Simulation summary

amorphous MoO3, OH coverage 4.1 nm⁻² (native MoOx model), inhibitor layer of butylphosphonic acid (bound by BuPO3H2 + OH* → PC4H10O3* + H2O), supercell area of 1.46 nm² by HSE06-D3(BJ)//r2SCAN+rVV10 (remark: r2SCAN+rVV10 missed its lab check on layers' densities and losses; one patch of a glass that a learned potential made; sensitive to the site; some protons have moved) -> incremental reaction energy per molecule from 0 to 0.7 molecules per nm² -1.05 eV, incremental reaction energy per molecule from 0.7 to 1.4 molecules per nm² -0.92 eV, incremental reaction energy per molecule from 1.4 to 2 molecules per nm² -1.24 eV, incremental reaction energy per molecule from 2 to 2.7 molecules per nm² -0.14 eV, incremental reaction energy per molecule from 2.7 to 3.4 molecules per nm² -0.61 eV
substitutional La on the Hf site in the W(110)/m-HfO2(010)/W(110) metal–insulator–metal stack, distance to the outermost electrode plane 10.5 Å, interface 1, in HfO2 (monoclinic), coordination 7 O, sheet density 9.4×10¹³ cm⁻² by r²SCAN (remark: one site in one model; not checked against measurements) -> formation energy at the electrode Fermi level, referenced to dhcp La and hcp Hf 1.18 eV
CH3C(CH2)NH2 adsorbed on Si-terminated NiSi2(111) by r2SCAN+rVV10//rev-vdW-DF2 (remark: the same calculation in rev-vdW-DF2 missed its lab check) -> adsorption energy, with more negative values meaning stronger binding -1.33 eV, formation energy w.r.t. CH4(g) + NH3(g) + H2(g) 2.31 eV
a-InGaZnO (In:Ga:Zn = 1:1:2), Zn atom (bonded to 4 O at 1.94 to 2.02 Å), defect-free, melt-quenched sample 3 by r2SCAN with semicore states (remark: such values missed their lab check; a learned potential made the glass) -> ⁶⁷Zn quadrupole coupling constant (C_Q) -5.7 MHz
Si(110) with a monolayer of H (one on each outermost Si atom), etch step (*Si)SiF3 + HF(g) + NH3(g) → *SiH + NH3(g) + SiF4(g) (HF breaking the last Si-Si back bond, with NH3 as the proton's relay; once the site has reacted with 2 HF), in-plane cell area of 1.25 nm² by r2SCAN+rVV10 (remark: this method missed its lab check on barriers) -> activation barrier (from an intermediate) 0.47 eV, relative TS energy (separated reactants = 0) -0.49 eV, maximum energy increase from any state to any later state along the reaction path, counting desorption 0.47 eV
wurtzite CoO(0001) with 5.7 bridging OH per nm² (a model of native cobalt oxide), reaction O-H* + HfCp(OMe)3 → O-Hf(C5H5)(OMe)2* + MeOH (HfCp(OMe)3 = (cyclopentadienyl)trimethoxohafnium), supercell area of 1.40 nm² by r2SCAN+rVV10 (remark: not checked against measurements) -> E(adsorbed products) − E(separated reactants) -1.99 eV, energy of the separated products relative to the separated reactants -1.22 eV, byproduct desorption energy, E_des 0.77 eV
a-InGaZnO (In:Ga:Zn = 1:4:1), 102 O atoms, defect-free, melt-quenched sample 2 by r²SCAN (remark: such values missed their lab check; a learned potential made the glass) -> mean absolute ¹⁷O NQCC (C_Q) over all O nuclei 4.46 MHz, average absolute nuclear quadrupole coupling constant (C_Q) of ¹⁷O for the 74 sites with 3-fold metal coordination 5.01 MHz, average absolute nuclear quadrupole coupling constant (C_Q) of ¹⁷O for the 27 sites with 4-fold metal coordination 2.95 MHz
a-InGaZnO (In:Ga:Zn = 10:1:1), In atom (with a share of the trapped electrons; neighbours O at 2.16, 2.24, 2.26 and 2.28 Å; nearest metal In at 2.76 Å; 5.26 Å from the defect) at interstitial H (charge -1; as a hydroxyl; nearest metals Zn at 2.5 Å, In at 2.6 Å, In at 2.6 Å, In at 3.0 Å and In at 3.3 Å) by r2SCAN ΔSCF (remark: not checked against measurements; a learned potential made the glass; it may ionize in a larger cell; metals trap two of the electrons, and in HSE06 such forms are almost never as stable as charge +1; without the cell's charged background, about 0.2 eV higher per unit of positive charge) -> In 3d chemical shift in binding energy, referenced to the average of all In sites in the defect-free film -0.32 eV
Al(CH3CH(CH2)CH3)F fragment adsorbed on the aluminum-terminated (100) surface of RuAl by rev-vdW-DF2 -> q_Bader(ads) 0.23 e, ΔΦ_ads at an area of 1.07 nm² per adsorbate 0.00 eV, ω_max of the adsorbate (harmonic) 2999 cm-1
O2 interstitial in amorphous InGaZnO4 with a low mass density of 5.53 g cm⁻³, mean over sites beside voids by DD-PBE0 (remark: a learned potential made the glass; not checked against measurements, and a related check on crystals missed) -> effective electron correlation energy (U) 0.22 eV
fluorinated α-Al2O3(1-102), with 8.2 terminal F and 8.2 bridging F per nm², band of the Al-F stretch of F bonded to Al (the lower in wavenumber of 2 such; 9 modes per cell), simulation cell of 1.2 nm² by GGA-PBEsol (remark: such values missed their lab check in r2SCAN+rVV10) -> intensity-weighted ⟨ν̃_harm⟩ 861 cm-1
dried amorphous SiO2, with strained, exposed Si and 1.4 free OH per nm², C atom (bonded to 3 H and Si; C-Si 1.87 Å; one of 5 alike) of intact adsorbed SiMe3(NHSiMe3), coverage 0.69 per nm² by HSE06 ΔSCF on r2SCAN+rVV10 geometries (remark: not checked against measurements; one small patch, and a learned potential made the glass; the surface is metastable, as it has a lower form) -> core-level C 1s binding-energy shift (relative to C bonded to 3 H and Si in gaseous SiMe3(NHSiMe3)) 1.10 eV
Langmuir–Hinshelwood step cyclo[CH(O)CH2CHCHCHCH](a) + O(a) → cyclo[CCH2CH(O)CHCHCH](a) + OH(a) over Mo(110) by rev-vdW-DF2 -> C-H bond length in the transition state (breaking bond) 1.60 Å, H–O distance in the transition state, forming bond 1.23 Å, abs(ν_imag) at the TS, rigid slab 1477 cm-1, Q_ads^TS (Bader, net) -2.49 e, ZPE(TS) − ZPE(reactant state) -0.13 eV
the reaction SiH3N(CH3)2* → N(CH3)2* + SiH3* on Co/Si-terminated CoSi(100) by harmonic transition-state theory on RPBE//rev-vdW-DF2 (remark: it probably has a faster way to split) -> decadic logarithm of the forward rate coefficient in s⁻¹ at 200 °C 2.0, decadic logarithm of the forward rate coefficient in s⁻¹ at 300 °C 3.9, decadic logarithm of the forward rate coefficient in s⁻¹ at 400 °C 5.2, log10 of the reverse rate coefficient in s⁻¹ per surface site at 300 °C, for unit coverages of the reacting species 3.3, log10 γ at 300 °C, γ = reaction probability per gas-surface collision -7.9
clean Ru(0001) surface, reaction Hf(NEtMe)4 → C12H31HfN4* + H* (by C-H scission; Hf(NEtMe)4 = tetrakis(ethylmethylamido)hafnium) at a full inhibitor layer of pyridine (bound by pyridine → pyridine*; 2.5 per nm²), less one molecule per cell,, in-plane cell area 1.57 nm², pressure of the gas 10 Pa by transition-state theory on r2SCAN+rVV10 (remark: not checked against measurements; assumes that the H is carried off; with estimated vibrations) -> common logarithm of the net per-site reaction rate in s⁻¹ at 150 °C, competition from other reactions ignored 3.4, common logarithm of the net per-site reaction rate in s⁻¹ at 250 °C, competition from other reactions ignored 1.6, common logarithm of the net per-site reaction rate in s⁻¹ at 350 °C, competition from other reactions ignored 0.2
hexagonal AlN (layered, basal planes fixed flat) with site occupancies of 4.17% Be (cation) and 4.17% O (anion), no applied stress, one SQS realization with cell contents Al46Be2N46O2 by r2SCAN+rVV10 -> ECN of Al 4.7, mean bond distance of Al to its bonded neighbours 1.940 Å, ECN of Be 3.0, mean bond distance of Be to its bonded neighbours 1.792 Å, ECN of N 4.7, mean bond distance of N to its bonded neighbours 1.935 Å
interstitial O in amorphous In-Ga oxide (In:Ga = 1:1), at a site where it rests at charge 0 as a peroxide ion, with O bonded to Ga at 1.92 Å, In at 2.27 Å, and O bonded to Ga at 1.91 Å, Ga at 2.05 Å by r²SCAN (remark: a learned potential made the glass; not checked against measurements, and a related check on crystals missed; the RPA puts such levels lower in energy; one site in one model) -> (0/2-) defect level below the bottom of the conduction band 0.53 eV
Chevrel Mo6LiS8, relaxed using the r2SCAN functional by GGA-PBEsol -> ballistic conductance per unit area across the (0001) plane 0.255 ×10¹⁵ S/m², ballistic conductance per unit area across the (10-10) plane 0.214 ×10¹⁵ S/m², ballistic conductance per unit area across the (11-20) plane 0.212 ×10¹⁵ S/m², ballistic conductance per unit area across the (10-11) plane 0.224 ×10¹⁵ S/m²
NH2/H-terminated AlN(10-10) (one NH2 on each top-layer Al, one H on each top-layer N), Al atom (in AlBr2; bonded to 2 Br, and to 3 N of the surface) of the adsorbed product of the step N-H* + AlBr3 → N-AlBr2* + HBr, coverage = 1.08/nm2 by r2SCAN ΔSCF on r2SCAN+rVV10 geometries (remark: its lab check passed, but had no case like this; the product may have lower forms) -> Al 2p3/2 CLS relative to the substrate component 1.22 eV, initial-state Al 2p3/2 chemical shift referenced to the substrate signal 1.13 eV, Al 2p3/2 final-state shift vs. the substrate line 0.09 eV
adsorbed SiH2CH3 on the Ni-terminated (100) surface of δ-Ni2Si (axis convention b < a < c) by rev-vdW-DF2 -> q_Bader(ads) 0.18 e, ΔΦ_ads at an area of 1.05 nm² per adsorbate -0.31 eV, ω_max of the adsorbate (harmonic) 3029 cm-1
NH3 adsorbed on β-Si3N4(0001) with 6.0 NH2 and 6.0 NH per nm², coverage 0.67 per nm², intact by HSE06-D3//r2SCAN+rVV10 (remark: not checked against measurements) -> E_ad (negative values indicate attraction to the surface) -0.29 eV
sinoite (Si2N2O), Al-for-Si substitution complexed with a N monovacancy, charge -1, spin 1/2, about C1 symmetry, nucleus: N with 3 Si at 1.70 to 1.74 Å, 1.74 Å from the atom with the most spin by HSE -> ¹⁴N isotropic hyperfine coupling constant 26.5 MHz, ¹⁴N dipolar HFCC A_dip (A∥ = A_iso + 2A_dip) 2.20 MHz, ¹⁴N NQCC -2.16 MHz, η 0.04, Voronoi atomic spin population ρ 0.049 electrons, net s-electron spin within the atom's projector augmented-wave sphere 0.009 electrons
AsH3(ads) on surface-fluorinated monoclinic-phase HfO2(-111) with 18.3 F per 100 Å², non-dissociative adsorption, θ = 0.76 nm⁻² by r2SCAN+rVV10 (remark: the surface is metastable, as it has a lower form; a bond of the surface opens) -> slab deformation energy 0.37 eV, adsorbate preparation energy 0.08 eV, adsorbate-surface interaction energy E_int at the adsorbed geometry -0.98 eV, nonlocal dispersion component of E_ads -0.23 eV, adsorption ΔZPE 0.08 eV, ω_max of the adsorbate (harmonic) 2287 cm-1
Pt_4 cluster on the clean TaC(100) surface, energetically preferred 3D or upright adsorption geometry by r2SCAN+rVV10 -> shortest Pt-Pt distance in the cluster 2.57 Å, min. distance to a surface carbon atom 1.95 Å, Σq_Bader over the cluster atoms -1.47 e, m_s of the cluster (Hirshfeld, net) 0.0 μ_B, adhesion energy relative to the free cluster frozen in its supported geometry (positive = bound) 12.20 eV